How well do first-principles methods describe YBe13 (Fm-3c)?

Density: calculated: r2SCAN meta-GGA 2.59 g/cm³ | lab: 2.55 g/cm³ (X-ray density); 2.56 g/cm³